mBEEF gives Ba6SrCa2Zn3 (Cmm2, No. 35) (+1.5% biaxial strain in the (001) plane) a DOS near EF (about ±0.4 eV) of 1.155 states/eV per atom. HSE06 gives MoPt4 (I4/m, No. 87) a DOS near EF (about ±0.4 eV) of 0.661 states/eV per atom.